optB88-vdW//rev-vdW-DF2 run on the reaction MoCl5* → MoCl4* + Cl* on Mo(110) precovered with 7.1 CH3 per nm², 1.12 nm² cell (remark: the same calculation in rev-vdW-DF2 missed its lab check on clean surfaces' barriers; the layer rearranges into a higher form than its reference, and a lower one may exist) finished: Ea from the adsorbed reactant = 0.47 eV, apparent activation energy relative to the gas-phase reactant = -1.51 eV
r2SCAN+rVV10//rev-vdW-DF2 run on reaction SiHBr* → SiH* + Br* on Si-terminated ZrSi2(021) (axes c < a < b) (remark: the same calculation in rev-vdW-DF2 missed its lab check) finished: Ea from the adsorbed reactant = 0.32 eV
optB88-vdW//rev-vdW-DF2 run on H-transfer step from adsorbed CH3CNHCH3 to the Ru(0001) surface, CH3CNHCH3* → CH3CNHCH2* + H* (remark: the same calculation in rev-vdW-DF2 missed its lab check) finished: Ea from the adsorbed reactant = 0.88 eV
rev-vdW-DF2 run on reaction HiPr-amd* → iPr-amd* + H* on Cu(111), HiPr-amd: N,N'-diisopropylacetamidine, iPr-amd: N,N'-diisopropylacetamidinate (remark: this method missed its lab check) finished: Ea from the adsorbed reactant = 0.94 eV, apparent activation energy relative to the gas-phase reactant = -0.13 eV
RPBE//rev-vdW-DF2 run on the reaction HCN* → CN* + H* on Al-terminated RuAl(100) (remark: the saddle has no imaginary mode on a rigid slab) finished: Ea from the adsorbed reactant = 0.95 eV, apparent activation energy relative to the gas-phase reactant = 0.15 eV
RPBE//rev-vdW-DF2 run on IrO(acac)* dissociation to Ir(acac)* + O* on the (211) surface of iridium, acac: acetylacetonate (remark: the barrier may be too low, as DFT didn't follow the whole path) finished: Ea from the adsorbed reactant = 0.57 eV
optB88-vdW//rev-vdW-DF2 run on transfer of C2H4 from adsorbed Rh(C2H4) to the Rh(111) surface, leaving a Rh adatom (remark: the same calculation in rev-vdW-DF2 missed its lab check) finished: Ea from the adsorbed reactant = 0.52 eV
r2SCAN+rVV10//rev-vdW-DF2 run on F transfer from adsorbed SiClF to the Ni/Si-terminated NiSi(010) surface (unit cell with b < a < c) to give SiCl* and F* (remark: the same calculation in rev-vdW-DF2 missed its lab check) finished: Ea from the adsorbed reactant = 0.48 eV
optB88-vdW//rev-vdW-DF2 run on ligand dissociation step Al(L)I* → AlI* + L* (L = N,N'-dimethylacetamidinate) on the Al/Sc-terminated Al3Sc(111) slab, Me-amd: N,N'-dimethylacetamidinate (remark: the same calculation in rev-vdW-DF2 missed its lab check; DFT didn't follow the whole path) finished: Ea from the adsorbed reactant = 0.49 eV
optB88-vdW//rev-vdW-DF2 run on dissociation of adsorbed CH2N into adsorbed CH2 and adsorbed N on the Ru/Si-terminated (110) surface of CsCl-type RuSi (remark: the same calculation in rev-vdW-DF2 missed its lab check) finished: Ea from the adsorbed reactant = 2.10 eV
optB88-vdW//rev-vdW-DF2 run on the reaction OH* → H* + O* on Si-terminated tetragonal MoSi2(112) precovered with 14.5 O per nm², 1.24 nm² cell (remark: the same calculation in rev-vdW-DF2 missed its lab check on clean surfaces' barriers; the surface itself rearranges; the layer rearranges into a lower form than its reference; the layer has a lower arrangement that the search missed; counts from the reactant's rearranged layer; the top may be too high, as its layer is in a higher form than the reactant's; may include a further rebuilding of the surface) finished: Ea from the adsorbed reactant = 1.28 eV
r2SCAN+rVV10//rev-vdW-DF2 run on elementary step Co(CH2CHCH)* → Co* + CH2CHCH* on the Al/Co-terminated CoAl(110) slab (remark: the same calculation in rev-vdW-DF2 missed its lab check; the energy of spin polarization is rev-vdW-DF2's; the program warned about an electronic state; may be too high, as its change with spin is borrowed; the slab's lower magnetic state isn't used) finished: Ea from the adsorbed reactant = 0.35 eV